O vacancy near the amorphous HfO2/amorphous InGa3Zn2O8 interface, mixed Ga/Hf coordination (2 Ga, 1 Hf), 1.4 Å inside a-InGa3Zn2O8 from interface 1 by TASK (remark: one site in one model; a metastable level in HSE06; the glass itself may hold the carrier; includes a wider rearrangement of the stack; not converged with the cell's size; the same calculation in HSE06 missed its lab check) → transition level above valence band of amorphous InGa3Zn2O8 (+1/0) 1.84 eV
O vacancy near the amorphous Al2O3/amorphous InGa3Zn2O8 interface, mixed Ga/Zn coordination (3 Ga, 1 Zn), 2.8 Å inside a-InGa3Zn2O8 from interface 2 by HSE06 hybrid DFT (remark: one site in one model; one charge is only metastable; the glass itself may hold the carrier; a lower structure may be missing; this method missed its lab check) → transition level above valence band of amorphous InGa3Zn2O8 (+2/0) 3.24 eV, transition level below conduction band of amorphous InGa3Zn2O8 (+2/0) -0.38 eV, transition level above valence band of amorphous Al2O3 (+2/0) 2.85 eV, transition level below conduction band of amorphous Al2O3 (+2/0) 2.58 eV